DFT results

compound  space group  system  functional  remark  resistivity times mean free path, ρλ (along c) [10⁻¹⁶ Ω m²]
Ga1 Ge1 La2 Si2  P-6m2, #187  -  GGA-PBEsol  -  17.95
Ag1 Au5  P4/mmm, #123  -  GGA-PBEsol  -  10.10
Ag2 Ca1 Zr2  I4/mmm, #139  -  GGA-PBEsol  -  15.65
MgAgCu  P4/nmm  -  GGA-PBEsol  doubtful: it relaxed to a cell whose proportions differ from the given one's by over 8%  10.01
LaCuRhGe2  I-4m2  -  r²SCAN  -  10.14
Sc2Ge  P4/nmm  -  r²SCAN  -  35.79
Al1 In2 N1 Sb2  P3m1, #156  external pressure of 4 GPa  GGA-PBEsol  -  83.21
LaNi2P2  I4/mmm  -  GGA-PBEsol  -  12.46
As2 Co1 La1 Ru1  I-4m2, #119  constrained to the SrRuCoAs₂ lattice  r²SCAN  -  13.33
Al1 In2 P3  P-3m1, #164  -  GGA-PBEsol  -  10.88
Al1 In1 Sb2  P4/mmm, #123  -  GGA-PBEsol  -  7.719
AlB2-type BaGa2  P6/mmm  -  GGA-PBEsol  -  36.19